Computed values

Within r²SCAN+U, SrZnMn(PO4)2 (space group P-1) is found to have a bulk elastic modulus of 84 GPa.
Within r2SCAN, tetragonal Ni4ErP2 (space group P42/mnm, #136) is found to have a shear modulus of 86 GPa and an E-modulus of 225 GPa.
The (111) surface of orthorhombic Ca8Ga12O27 (space group Cmm2, #35) was studied in r2SCAN (remark: may be polar), where its surface energy per unit area equals 1.29 J/m2.
tetragonal BeTe (space group P42/mnm, #136) was studied in r²SCAN+rVV10, where its ρ_calc equals 4.83 g/cm3, its energy above the convex hull of competing phases equals 77 meV/atom and its crystal binding energy relative to isolated atoms equals 3.58 eV/atom. In the lab, BeTe (F-43m) shows a cohesive energy of 3.43 eV per atom (heats of formation). In the lab, BeTe (zincblende, F-43m) shows a density of 5.09 g/cm³ (calculated (X-ray) density).